Calculated properties

According to LAK on r2SCAN geometries, an O atom (bonded to 1 In and 2 Zn; 3.58 Å from the defect) at an O vacancy (charge 0; the missing O was bonded to 2 Ga and 2 Zn; nearest metals Ga at 1.4 Å, Zn at 1.6 Å, Zn at 2.3 Å, Ga at 2.4 Å and Zn at 3.5 Å) in am-InGaZnO4 (remark: such values missed their lab check; a learned potential made the glass) has a ¹⁷O quadrupole coupling C_Q (eQV_zz/h) of 4.29 MHz.
According to LAK on r2SCAN geometries, an O atom (bonded to 3 In; 3.22 Å from the defect) at interstitial H (charge -1; as a hydroxyl; nearest metals In at 2.5 Å, In at 2.7 Å, Zn at 2.7 Å, In at 2.8 Å and Ga at 3.0 Å) in amorphous In-Ga-Zn oxide (In:Ga:Zn = 2:1:1) (remark: such values missed their lab check; a learned potential made the glass; metals trap two of the electrons, and in HSE06 such forms are almost never as stable as charge +1; includes a lasting rearrangement of the glass) has a ¹⁷O quadrupole coupling C_Q (eQV_zz/h) of 4.74 MHz.
At the HSE06 on r2SCAN geometries level, an O atom (bonded to 2 In and 1 Zn; 3.03 Å from the defect) at an O vacancy holding one H (charge +1; as H on metal; the missing O was bonded to 4 In and 1 Zn; nearest metals Zn at 1.9 Å, In at 2.4 Å, In at 2.6 Å, In at 2.8 Å and In at 2.8 Å) in a-In-Zn-O (cation ratio In:Zn = 5:1) (remark: such values missed their lab check; a learned potential made the glass) shows a ¹⁷O quadrupole coupling C_Q (eQV_zz/h) of 5.26 MHz.
At the HSE06 on r2SCAN geometries level, an O atom (bonded to 1 In and 2 Ga; 3.78 Å from the defect) at an O vacancy holding two H (charge +2; as one H on metal and a hydroxyl; the missing O was bonded to 2 In and 1 Ga; nearest metals Ga at 1.9 Å, In at 2.1 Å, In at 2.2 Å, Ga at 3.2 Å and Ga at 3.2 Å) in non-crystalline In–Ga–Zn oxide with [In]:[Ga]:[Zn] = 1:3:2 (remark: such values missed their lab check; a learned potential made the glass) shows a ¹⁷O quadrupole coupling C_Q (eQV_zz/h) of 5.36 MHz.